Simulation summary

Compound; Symmetry; Method; Shear modulus [GPa]; Elastic modulus (E) [GPa]
strontium zinc titanium oxide (SrZn3Ti4O12); Im-3; r²SCAN; 116; 297
lithium tantalum telluride (Li3TaTe4); P-43m; r2SCAN+rVV10; 4; 11